{"formula": "a-Ba0.9Hf0.1O1.1/InAlAs2 interface", "xc": "r²SCAN with hybrid band edges", "remark": "a learned potential made the glass; this method failed its lab check", "conduction band offset Ec(Ba0.9Hf0.1O1.1) − Ec(InAlAs2) [eV]": 1.014, "valence band offset Ev(InAlAs2) − Ev(Ba0.9Hf0.1O1.1) [eV]": 1.727}
{"formula": "antimony(0001)/bixbyite-structured scandium oxide (110)", "xc": "r²SCAN+rVV10 with HSE06 band edges", "n-type Schottky barrier [eV]": 3.08}
{"formula": "VP4 on Ge(110)", "xc": "r²SCAN with HSE06 band edges", "remark": "this method failed its lab check", "n-type Schottky barrier [eV]": 0.42, "p-type Schottky barrier [eV]": 0.23}
{"formula": "interface between hafnium diboride and zinc telluride (110)", "xc": "r²SCAN with HSE06 band edges", "remark": "this method failed a lab check: a barrier's change between two contacts on one III–V crystal; this method failed a lab check: a barrier's change between two nitrides or other such compounds on Si or Ge", "n-type Schottky barrier [eV]": 0.66, "p-type Schottky barrier [eV]": 1.30}
{"formula": "interface between TaPt2 and beryllium telluride (001)", "xc": "r²SCAN with HSE06 band edges", "remark": "this method failed its lab check", "n-type Schottky barrier [eV]": 2.09, "p-type Schottky barrier [eV]": 0.32}
{"formula": "a-Ga0.7Tb0.3O1.5/4H-SiC interface", "xc": "r²SCAN with hybrid band edges", "remark": "a learned potential made the glass; this method failed a lab check: barrier for electrons; 4f levels left out", "conduction band offset Ec(Ga0.7Tb0.3O1.5) − Ec(4H-SiC) [eV]": -0.471}
{"formula": "a-Ta0.8Ti0.2O2.4/silicon interface", "xc": "r²SCAN with hybrid band edges", "remark": "a learned potential made the glass; this method failed its lab check", "conduction band offset Ec(Ta0.8Ti0.2O2.4) − Ec(Si) [eV]": 0.523, "valence band offset Ev(Si) − Ev(Ta0.8Ti0.2O2.4) [eV]": 3.80}
{"formula": "interface between Gd5Si3 and silicon(100), with Al segregation", "xc": "r²SCAN with HSE06 band edges", "remark": "this method failed its lab check; 4f levels left out", "n-type Schottky barrier [eV]": 0.19, "p-type Schottky barrier [eV]": 0.93}
{"formula": "copper(001)/monazite-structured lanthanum phosphate (010)", "xc": "r²SCAN+rVV10 with HSE06 band edges", "n-type Schottky barrier [eV]": 3.27}
{"formula": "interface between cobalt and zinc oxide (10-10)", "xc": "r²SCAN with HSE06 band edges", "remark": "this method failed its lab check", "n-type Schottky barrier [eV]": 0.02, "p-type Schottky barrier [eV]": 2.48}
{"formula": "Cu3Au(111)/β-YF3-structured yttrium fluoride (010)", "xc": "r²SCAN+rVV10 with HSE06 band edges", "n-type Schottky barrier [eV]": 4.36}
{"formula": "interface between VPd3 and boron phosphide (001)", "xc": "r²SCAN with HSE06 band edges", "remark": "this method failed its lab check", "n-type Schottky barrier [eV]": 1.35, "p-type Schottky barrier [eV]": 0.60}
{"formula": "interface between tungsten disilicide and silicon(100), with Sb segregation", "xc": "r²SCAN with HSE06 band edges", "remark": "this method failed its lab check", "n-type Schottky barrier [eV]": 0.44, "p-type Schottky barrier [eV]": 0.68}
{"formula": "ScB2 on AlN(10-10)", "xc": "r²SCAN with HSE06 band edges", "remark": "this method failed its lab check", "n-type Schottky barrier [eV]": 1.73, "p-type Schottky barrier [eV]": 3.88}
{"formula": "interface between Zr3Si2 and silicon(111), with Te segregation", "xc": "r²SCAN with HSE06 band edges", "remark": "this method failed its lab check", "n-type Schottky barrier [eV]": 0.09, "p-type Schottky barrier [eV]": 1.03}
{"formula": "interface between vanadium aluminum carbide and O-terminated diamond(111)", "xc": "r²SCAN with HSE06 band edges", "remark": "this method failed its lab check", "n-type Schottky barrier [eV]": 3.13, "p-type Schottky barrier [eV]": 2.17}
{"formula": "YH2 on InAs(001)", "xc": "r²SCAN with HSE06 band edges", "remark": "this method failed its lab check", "n-type Schottky barrier [eV]": -0.37, "p-type Schottky barrier [eV]": 0.62}
{"formula": "Fm-3m Cu(110) on F-43m TiCoSb(110)", "xc": "r²SCAN+rVV10 with HSE06 band edges", "remark": "this method failed a lab check: a barrier's change between two metals on one substrate", "n-type Schottky barrier [eV]": 0.66, "p-type Schottky barrier [eV]": 0.74}
{"formula": "indium(101)/trigonal boria-structured boron oxide (01−11)", "xc": "r²SCAN+rVV10 with HSE06 band edges", "n-type Schottky barrier [eV]": 2.60}
{"formula": "thallium(0001)/calcite-structured magnesium carbonate (10−14)", "xc": "r²SCAN+rVV10 with HSE06 band edges", "n-type Schottky barrier [eV]": 2.07}
{"formula": "interface between HfW2 and AlGaN2(000-1)", "xc": "r²SCAN with HSE06 band edges", "remark": "this method failed its lab check", "n-type Schottky barrier [eV]": -0.16, "p-type Schottky barrier [eV]": 4.34}
{"formula": "interface between dicopper antimonide and c-BN(001)", "xc": "r²SCAN with HSE06 band edges", "remark": "this method failed its lab check", "n-type Schottky barrier [eV]": 3.38, "p-type Schottky barrier [eV]": 2.41}
{"formula": "titanium monoselenide (10-10) deposited on titanium dioxide (101) [I4_1/amd]", "xc": "r²SCAN+rVV10 with HSE06 band edges", "remark": "this method failed a lab check: a barrier's change between two metals on one substrate", "n-type Schottky barrier [eV]": 0.08, "p-type Schottky barrier [eV]": 3.52}
{"formula": "copper(111) deposited on antimony trisulfide (100)", "xc": "r²SCAN+rVV10 with HSE06 band edges", "remark": "this method failed a lab check: a barrier's change between two metals on one substrate", "n-type Schottky barrier [eV]": 0.37, "p-type Schottky barrier [eV]": 1.41}